Computed values

CHGNet 0.3.0 (machine-learned potential) gives chalcopyrite AIS ([100]–[001] shear strain: +3%) (remark: without LO-TO splitting) a top zone-centre optical mode of 237 cm-1. hybrid DFT (HSE06) predicts that Ta4N3 (tantalum nitride) (No. 139) (+2.4% strain applied along the [001] axis) has an electronic DOS in a window of about ±0.2 eV centered on the Fermi energy of 0.228 states/eV per atom, an energy difference ΔE with respect to the unstrained lattice of 11.73 meV atom⁻¹ and a σ_uniaxial (tensile > 0) of 12.73 GPa. DFT (r2SCAN) gives Na2SrPbCl6 (R3) a ρ of 3.217 g/cm^3, an average nearest-neighbor distance of 2.787 Å, an a-axis length of 7.203 Å, a cell length c of 19.08 Å and an average distance from the Cl site to its 4 nearest neighbors of 2.860 Å. DFT (PBEsol) gives ScTiCo4 (F-43m) a bulk modulus K of 204 GPa.